* PtSb (space group P63/mmc), at the lattice parameters of PtBi: r2SCAN electronic density of states near the Fermi level (within about 0.2 eV) 0.484 states/eV per atom, Fermi velocity averaged over the Fermi surface 8.155 10⁵ m/s
* WRuIrCo (space group Pmmm), -1.5% uniaxial strain along [100]: PBE electronic density of states near the Fermi level (within about 0.2 eV) 0.512 states/eV per atom, Fermi velocity averaged over the Fermi surface 4.744 10⁵ m/s
* Hf2TiN3 (space group P-3m1), -1.5% biaxial strain in the (0001) plane: vdW-DF-cx electronic density of states near the Fermi level (within about 0.2 eV) 0.322 states/eV per atom
* rock-salt TaC (space group Fm-3m): PBEsol electronic density of states near the Fermi level (within about 0.2 eV) 0.313 states/eV per atom, Fermi velocity averaged over the Fermi surface 9.602 10⁵ m/s
* Pb4GeSn3 (space group P2): rVV10 electronic density of states near the Fermi level (within about 0.2 eV) 0.243 states/eV per atom
* MnZn3 (space group Pm-3m): PBE electronic density of states near the Fermi level (within about 0.2 eV) 0.499 states/eV per atom, Fermi velocity averaged over the Fermi surface 4.383 10⁵ m/s, spin polarization near the Fermi level 5.11 %, highest spin moment of any atom 2.137 Bohr magnetons; vs observed: MnZn3 (α): ordered moment = 2.5 μB (for Mn, neutron diffraction)
* Pt3SSe5 (space group P3m1): PBEsol electronic density of states near the Fermi level (within about 0.2 eV) 0.236 states/eV per atom
* PtSn4 (space group Ccce), +0.75% biaxial strain in the (001) plane: PBEsol electronic density of states near the Fermi level (within about 0.2 eV) 0.373 states/eV per atom, ΔE vs. the undeformed cell 0.857 meV atom⁻¹, ⟨σ∥⟩ (tension positive) 0.843 GPa